Task: estimate the r2SCAN+D4 result for monoclinic AsBaCuOSr (space group Pm, no. 6) (Pm-type order, 64% pairs of dissimilar atoms) (remark: doubtful: a label or description may not fit the structure that was computed).
Answer: relative energy taking the Pm atomic ordering with 57% unlike-species pairs as zero 6.917 meV/atom